First-principles data

## Al₄CoSc₃ [Im3̄m]
r2SCAN results
remark: doubtful: the cell and its end members may not have kept one structure
ΔE_mix vs. Pm3̄m ScAl and Pm3̄m CoAl: 247.7 meV/atom